NaMnBi intermetallic [P4/nmm] by DFT-LDA => largest single-site spin moment (m_max) 3.736 Bohr magnetons [measured: ordered moment 4.58 μB (PbFCl type, for Mn, extrapolated to 0 K)]
C10H10FeN4O10 [P-1], at 1.5 GPa by hybrid DFT (HSE06) => largest single-site spin moment (m_max) 3.598 Bohr magnetons
HMnOCl [Cmc21] by PBEsol+U (remark: doubtful: differences from other cells or methods may come from unequal k-meshes, smearings or other settings) => largest single-site spin moment (m_max) 4.721 Bohr magnetons
Mn4Ir3PtSn4 intermetallic [P-43m], spins up-up-down-down by BLYP => largest single-site spin moment (m_max) 3.466 Bohr magnetons, density of states within about 0.4 eV of the Fermi energy 0.699 states/eV per atom